MgAu2O4 (C2221) by r²SCAN => energy of formation -0.98 eV/atom
Fe3Ag3Au2 (P4/mmm) by r²SCAN (remark: the magnetic order is undecided) => largest atomic moment 3.10 μB, magnetisation 0.00 T, size of the spin polarisation at Fermi level 0.00 %, lead of parallel spins over the best other order -3 meV per magnetic atom
fingerite (Cu11V6O26) by r2SCAN+U (remark: without scattering by spins) => lattice thermal conductivity along a at 300 K by the Boltzmann equation in r2SCAN+U 1.94 W/(m K), lattice thermal conductivity along b at 300 K by the Boltzmann equation in r2SCAN+U 1.58 W/(m K), lattice thermal conductivity along c at 300 K by the Boltzmann equation in r2SCAN+U 2.39 W/(m K), lattice thermal conductivity in its best direction at 300 K by the Boltzmann equation in r2SCAN+U 2.44 W/(m K), mean lattice thermal conductivity with one isotope of each element at 300 K by the Boltzmann equation in r2SCAN+U 1.94 W/(m K)
gadolinium titanate pyrochlore, temperature: 300 by Boltzmann equation in r2SCAN+U => mean width of the phonons, as a share of their frequency, in r2SCAN+U at 300 K 11.4 %
Mg4Zr7N11 (C2/m) by r2SCAN+rVV10, for the best-conducting or the mean polarisation => energy of the lowest plasmon for the best-conducting or the mean polarisation 1.96 eV
K2SiC (Fd-3m) by HSE => energy of formation 0.20 eV/atom
pyrochlore lutetium titanate (Fd-3m) by GGA-PBEsol => shear modulus 106 GPa, Young's modulus 271 GPa
AgMgBeAlTe4 (I-4) by r2SCAN+rVV10 => volume 28.8 Å³/atom
LiThSb2 (P4/nmm) by r²SCAN => spin polarisation of the current, negative for the minority spin 0.00 %, lowest plasma frequency of any direction 1.60 eV, highest plasma frequency in r2SCAN 3.95 eV, resistivity times mean free path 30.1 10⁻¹⁶ Ω m², resistivity times mean free path, along the best axis 22.2 10⁻¹⁶ Ω m², resistivity times mean free path, along the worst axis 102.0 10⁻¹⁶ Ω m²
Ir2Ga3 (Pbcn) by r²SCAN => density 12.68 g/cm³, energy above competing phases 65 meV/atom, cohesive energy 4.99 eV/atom, states at Fermi level 0.30 per eV per atom
D011 nickel trialuminide by r²SCAN => net moment 0.00 μB/atom
ScTa3S6 (R32) by HSE => net moment 0.00 μB/atom
IrIn2 (Fddd) by r2SCAN, for the best-conducting or the mean polarisation (remark: above a zero of ε1 at 2.33 eV that is too damped to count) => energy of the lowest plasmon for the best-conducting or the mean polarisation 13.08 eV
Ti4Be2C5 (P-3m1) by r²SCAN => shear modulus 209 GPa, Young's modulus 490 GPa
Cs2PbSi (P-42c), temperature: 300 by r²SCAN => lattice thermal conductivity in its best direction at 300 K by the Boltzmann equation in r2SCAN 0.21 W/(m K), mean lattice thermal conductivity with one isotope of each element at 300 K by the Boltzmann equation in r2SCAN 0.20 W/(m K), share of the heat-carrying phonons' scattering that is by four-phonon collisions at 300 K by the Boltzmann equation in r2SCAN 10.2 %, free path beyond which half of the heat is carried at 300 K by the Boltzmann equation in r2SCAN 19.6 nm, lattice thermal conductivity along a at 300 K by the Boltzmann equation in r2SCAN 0.20 W/(m K), lattice thermal conductivity along b at 300 K by the Boltzmann equation in r2SCAN 0.20 W/(m K)
Cs2WO3(TeO3) (P21/m), (100) surface by r²SCAN => surface energy 0.05 J/m2
silicon disulfide (SiS2) (I4_122), (1 0 0) face by r²SCAN => surface energy 0.25 J/m2
Ga2Al3B3O12 (P2_1/c) by r²SCAN => bulk modulus 219 GPa
Ba2SrOs3Ir3B6 (I-4m2), gap: HSE06 by Meep, on r2SCAN => mask's difference in best focus between two pitches 5.6 nm, contrast of the mask's dense lines 96.9 %
NbS3Cl (P2/m), spin-paired calculation by r2SCAN+rVV10 => volume 22.8 Å³/atom
K2HgZn2SnTe6 (C2/c), (1 1 2) face by r2SCAN+rVV10 => surface energy 0.32 J/m2
SrLaZrTaO4N2 (Pc) by HSE => electronic permittivity 5.60, lowest optical vibration at Γ 37 cm⁻¹, highest vibration at Γ, with the longitudinal shift 956 cm⁻¹
Cs3InSb2 (P-1) by r2SCAN+rVV10 => net moment 0.00 μB/atom
(SF3)(BF4) (I-42m), (321) surface by r2SCAN+rVV10 => surface energy 0.06 J/m2
ZrW2N4 (Pbcn) by r²SCAN => density 10.75 g/cm³, energy above competing phases -168 meV/atom, cohesive energy 6.96 eV/atom
NaAg2 (Fd-3m), spin-orbit: if heavy by r²SCAN => phonon-limited resistivity at 300 K along the best direction in r2SCAN, with any correction for spin-orbit coupling 6.07 μΩ cm, ratio of the highest to the lowest resistivity by direction in r2SCAN, with any correction for spin-orbit coupling 1.00, phonon-limited resistivity at 77 K by Ziman's formula in r2SCAN, with any correction for spin-orbit coupling 1.27 μΩ cm, rise of the phonon-limited resistivity with temperature at 300 K in r2SCAN, with any correction for spin-orbit coupling 0.344 % per K, Drude lifetime of the electrons at 300 K 21.6 fs, plasma energy in r2SCAN 6.11 eV
lutetium borate (LuBO3) (Imma) by PBE0 (remark: without LO-TO splitting) => top optical phonon 1280 cm-1
ZrCoSb (P-62m) by HSE => theoretical band gap 0.00 eV
aluminum molybdate (Al2Mo3O12) (Pbcn) by r²SCAN => density 3.42 g/cm³, energy above competing phases -28 meV/atom, cohesive energy 5.88 eV/atom
Ti2Co (Fd-3m) by r²SCAN => energy of formation -0.21 eV/atom
Pd3SnO8 (P2) by derived from AMSET without the carriers' screening of phonons (r2SCAN's bands fitted to HSE06's, with spin-orbit coupling), and from the phonons' Boltzmann equation (r2SCAN) => peak figure of merit with electrons at 900 K for the lattice scaled from 300 K 0.2
CoCr(BO3)2 (R-3), (01-12) surface by r2SCAN+U => surface energy 1.61 J/m2